## Mo (space group Im-3m), bismuth as a solute on the (110) face, Bi embedded in the topmost layer midway between steps, replacing one Mo, Bi–Bi spacing 8.1 Å parallel to the steps, which run along [1-11] between 11.5 Å terraces on non-reconstructed vicinal (5 4 -1)
PBEsol results
remark: converged only to about 0.04 eV
work-function shift Δφ with respect to the clean surface: -0.14 eV